Task: estimate the GGA-PBEsol result for W₂MoO₉ in Cmmm (under biaxial strain of -1.6% in the (001) plane) (remark: doubtful: the gap is so narrow that the bands may be inverted).
Answer: hole mass (harmonic mean over directions) 1.857 m_e

Task: estimate the r²SCAN result for spinel cobalt rhodium oxide (under biaxial strain of -2% in the (001) plane) (remark: doubtful).
Answer: hole mass (harmonic mean over directions) 1.233 m_e and energy relative to the unstrained cell 7.419 meV/atom

Task: estimate the SCAN result for ordered Si₀.₅Sn₀.₅ in R3m (under biaxial strain of -2% in the (0001) plane).
Answer: hole mass (harmonic mean over directions) 0.143 m_e

Task: estimate the PBE+D3(BJ) result for ordered GaSe₀.₈₇₅S₀.₁₂₅ in P3m1 (under 0.5 GPa).
Answer: hole mass (harmonic mean over directions) 0.212 m_e

Task: estimate the TASK result for WMo₃S₆Se₂ in Cm.
Answer: hole mass (harmonic mean over directions) 0.714 m_e

Q: What does PBE+D3(BJ) give for HfZrSi₂O₈ in Amm2 (under 3 GPa)?
A: The hole mass (harmonic mean over directions) is 1.264 m_e.

Task: estimate the GGA-PBEsol result for Zn₂Sn₂GeO₈ in C2/m (remark: doubtful).
Answer: hole mass (harmonic mean over directions) 1.897 m_e

Task: estimate the GLLB-SC result for Pb3Se2Te in Immm (-2.4% uniaxial strain along [010]).
Answer: hole mass (harmonic mean over directions) 0.139 m_e

Task: estimate the DFT-LDA result for CuSbBr4 in P2/m (remark: doubtful).
Answer: hole mass (harmonic mean over directions) 0.963 m_e

Task: estimate the GGA-PBE result for a free-standing 2D crystal of BiSbSeTe₂ (under an in-plane biaxial strain of +3%).
Answer: hole mass (harmonic mean over directions) 0.658 m_e, energy relative to the unstrained cell 12.78 meV/atom and mean in-plane stress, positive in tension 2.051 N/m

Task: estimate the GGA-PBE result for ordered AlAs₀.₅Sb₀.₅ in Cm.
Answer: hole mass (harmonic mean over directions) 0.216 m_e

Q: What does GLLB-SC give for a free-standing 2D crystal of Ga₃TeSeS (under an in-plane biaxial strain of +1.5%)?
A: The hole mass (harmonic mean over directions) is 2.285 m_e.

Q: What does r²SCAN give for SrH2GeO4 in I-42d?
A: The hole mass (harmonic mean over directions) is 2.966 m_e.

Task: estimate the PBE+D3(BJ) result for In6Se5S in Cm.
Answer: hole mass (harmonic mean over directions) 0.127 m_e

Q: What does GGA-PBE give for Sc2InGa2N5 in R-3m?
A: The hole mass (harmonic mean over directions) is 0.693 m_e.

Q: What does r2SCAN+rVV10 give for Sc₂InGaO₆ in P-6m2 (remark: doubtful)?
A: The hole mass (harmonic mean over directions) is 1.214 m_e.